Computed values

At the transition-state theory on ωB97M-V//r2SCAN+rVV10 (no better than guessing on published processes) level, the initial uptake of (cyclopentadienyl)tris(dimethylamido)hafnium with no inhibitor on Si(100)-(2×1), with one NH2 and one H on each dimer, and every NH2 on the same side of the row versus amorphous SiO2 with 4.1 OH per nm² (precursor at 10 Pa) (remark: r2SCAN+rVV10 missed its lab check on sticking probabilities; first steps on ideal surfaces, not a film's selectivity; one patch of a glass that a learned potential made; the slab has a lower form; this approach missed its lab check on selectivity) shows a decimal logarithm of the uptake rate on nitridated Si relative to that on SiO2 at 150 °C of -5.9, a decimal logarithm of the uptake rate on nitridated Si relative to that on SiO2 at 250 °C of -6.5 and a decimal logarithm of the uptake rate on nitridated Si relative to that on SiO2 at 350 °C of -6.9.